First-principles data

Within PBE, the N_C defect in SrFeCO2 [No. 123] (25% N substitution) is found to have a DOS within ~0.4 eV of E_F of 0.417 states/eV per atom, a spin polarization near the Fermi level of -30.00 %, a M_tot per cell of 7.45 μ_B and a max. atomic spin moment m_s of 2.138 μ_B.

ordered HgTe0.75Se0.25 [No. 215] was studied in PBE0, where its calculated largest energy gap near the Fermi level equals 0.972 eV and its calculated HOMO-LUMO gap equals 0.972 eV.

ordered ZnS0.5Te0.5 (11-20) [No. 160] (t_film = 6.1 Å) was studied in revTPSS, where its valence band maximum below the vacuum level equals 5.5 eV.

Within PBE, the Br_S defect in ordered ZnS0.5Se0.5 [No. 115] (1 in every 8 substituted) (remark: doubtful) is found to have a substitution energy E_sub of 1.5 eV.

Within PBEsol, the Mn_Sc defect in ScCd3 intermetallic [No. 194] (1 in every 6 substituted) is found to have a DOS within ~0.4 eV of E_F of 0.566 states/eV per atom, a spin polarization near the Fermi level of -5.71 %, a M_tot per cell of 3.304 μ_B and a max. atomic spin moment m_s of 3.699 μ_B.

The (010) surface of TiPdSi2 [P21/m] (7.0 Å film) was studied in PBE, where its DOS within ~0.2 eV of E_F equals 0.597 states/eV per atom.

Within PBE, Hf3Fe3Pb2Ge [P-6] (remark: doubtful) is found to have a DOS within ~0.4 eV of E_F of 0.645 states/eV per atom and a spin polarization near the Fermi level of -34.90 %.

A slab cut parallel to the (100) plane of TaGa2Al intermetallic (thickness ≈ 8 Å, In substituted for the outermost Al) was studied in PBEsol, where its DOS within ~0.2 eV of E_F equals 0.537 states/eV per atom.

Within r2SCAN, Ga5PAs2Sb2 (100) [No. 44] (t_film = 8.3 Å) is found to have a valence band maximum below the vacuum level of 5.1 eV.

Within PBEsol, the neutral Ga_i defect in indium gallium aluminum nitride InGa2Al3N6 [No. 6] (pure-element reservoirs, 24-atom supercell) is found to have an E_f of 7.7 eV.

Within MACE-MPA-0 (machine-learned potential), GaB3P4 [No. 215] is found to have an empirical Vickers hardness estimate of 9.457 GPa, an aggregate compressional wave velocity V_P of 7.668 km/s, a transverse acoustic velocity v_T in polycrystalline form of 4.239 km/s and a Θ_D (elastic) of 591.1 K.

Within LDA, a 2D sheet of B4PN3 is found to have a valence band maximum below the vacuum level of 5.5 eV.

Within PBE, a slab cut parallel to the (11-20) plane of molybdenum phosphide MoP (thickness ≈ 10 Å, N substituted for the outermost P) is found to have a vacuum work function of 4.0 eV.

Within PET-MAD-S 1.6 (machine-learned potential), the As_Se defect (site 2 of 2) in TlGaTeSe [No. 40] (1 in every 8 substituted) is found to have a substitution energy E_sub of 1.5 eV.

MoReS2Se2 [Cm] was studied in PBEsol, where its DOS within ~0.2 eV of E_F equals 0.412 states/eV per atom.

Within PET-OMAD-S (machine-learned potential), the (100) surface plane of hafnium zirconium nitride HfZrN [No. 31] (t_film = 4.9 Å) is found to have a surface energy of 2.3 J/m^2.